Im-3m Nb(110) on Fm-3m LaP(100)
functional: r2SCAN+rVV10
d_min (film–substrate): 2.51 angstrom
interface dipole (ID): 1.32 eV

Cmcm SrSn(001)/I4/mmm Bi2O2Se(101) interface, coincidence cell 2
functional: r2SCAN+rVV10
d_min (film–substrate): 2.05 angstrom
interface dipole (ID): 0.330 eV

P63/mmc C(0001)/P21/m HfSe3(001) interface
functional: r2SCAN+rVV10
d_min (film–substrate): 3.56 angstrom
interface dipole (ID): -0.728 eV

Pm-3m ZrRh3(110)/I-4 ZnIn2Se4(100) interface
functional: r2SCAN+rVV10
d_min (film–substrate): 2.36 angstrom
interface dipole (ID): -1.32 eV

I4/mmm MoSi2(101)/F-43m InAs(110) interface
functional: r2SCAN+rVV10
d_min (film–substrate): 2.33 angstrom
interface dipole (ID): 0.995 eV

Fm-3m Ni(100)/I-42d MgGeP2(001) interface
functional: r2SCAN+rVV10
d_min (film–substrate): 2.13 angstrom

P6/mmm LaCu2(10-11)/R-3m Ba3V2O8(01-12) interface
functional: r2SCAN+rVV10
d_min (film–substrate): 2.21 angstrom
interface dipole (ID): 1.19 eV

P63/mmc Ru(0001)/R-3m Ba2NF(0001) interface
functional: r2SCAN+rVV10
d_min (film–substrate): 2.21 angstrom
interface dipole (ID): 2.41 eV

P-6m2 WN(0001)/R-3m Sb2Te3(0001) interface, coincidence cell 2
functional: r2SCAN+rVV10
d_min (film–substrate): 2.69 angstrom
interface dipole (ID): 1.03 eV

Fm-3m Pt(111) on P63/mmc BN(0001)
functional: r2SCAN+rVV10
d_min (film–substrate): 3.18 angstrom
interface dipole (ID): 0.973 eV

Fm-3m Al(100)/I4/mmm Bi2O2Se(103) interface, coincidence cell 2
functional: r2SCAN+rVV10
d_min (film–substrate): 1.80 angstrom
interface dipole (ID): 0.442 eV

Pm-3m FeNi3(100) on P3121 GeO2(10-11)
functional: r2SCAN+rVV10
d_min (film–substrate): 1.95 angstrom

I41/amd Sn(101)/P63/mmc AgCoO2(0001) interface
functional: r2SCAN+rVV10
d_min (film–substrate): 2.10 angstrom
interface dipole (ID): -0.0931 eV

Fm-3m Al(100) on Fm-3m RbI(110), fit 3
functional: r2SCAN+rVV10
d_min (film–substrate): 3.19 angstrom
interface dipole (ID): 0.814 eV

Fm-3m Al(110) on C2/c YNbO4(010), fit 2
functional: r2SCAN+rVV10
d_min (film–substrate): 1.83 angstrom
interface dipole (ID): 0.458 eV

P-6m2 TaN(10-10)/R-3 Ba2BiSbO6(01-12) interface, coincidence cell 3
functional: r2SCAN+rVV10
d_min (film–substrate): 1.95 angstrom

Fm-3m Au(100) on R-3m CuAlO2(01-12)
functional: r2SCAN+rVV10
d_min (film–substrate): 2.78 angstrom
interface dipole (ID): 0.726 eV

Im-3m Nb(110)/Ima2 Ca2Ga2O5(110) interface
functional: r2SCAN+rVV10
d_min (film–substrate): 2.12 angstrom
interface dipole (ID): 2.02 eV

I4/mcm Hf2Si(101) on Pnma Sb2Se3(101)
functional: r2SCAN+rVV10
d_min (film–substrate): 2.43 angstrom
interface dipole (ID): -1.91 eV

Fm-3m Al(100)/P-43m Cu3VSe4(100) interface
functional: r2SCAN+rVV10
d_min (film–substrate): 2.49 angstrom

I41/amd YSi2(001)/I-4 Cu2ZnGeTe4(001) interface
functional: r2SCAN+rVV10
d_min (film–substrate): 2.35 angstrom
interface dipole (ID): -0.626 eV

P63/mmc Mg(0001)/R-3m RbTbSe2(0001) interface
functional: r2SCAN+rVV10
d_min (film–substrate): 3.92 angstrom
interface dipole (ID): 2.01 eV

Cmcm NiB(010)/Pca21 ZrO2(110) interface
functional: r2SCAN+rVV10
d_min (film–substrate): 1.94 angstrom
interface dipole (ID): 1.35 eV

Fm-3m Th(111)/P42/mnm CoF2(100) interface
functional: r2SCAN+rVV10
d_min (film–substrate): 2.29 angstrom
interface dipole (ID): -1.27 eV